First-principles data

| Crystal | Space group | Method | Remark | Energy of mixing ΔE_mix (reference states: TaVW4Mo2 and TaVCr4Mo2, both in space group P-4m2) [meV atom⁻¹] |
|---|---|---|---|---|
| Ta2V2Cr3W5Mo4 | I-42m | optPBE-vdW | doubtful: it includes the strain energy of another functional's geometry | 38.57 |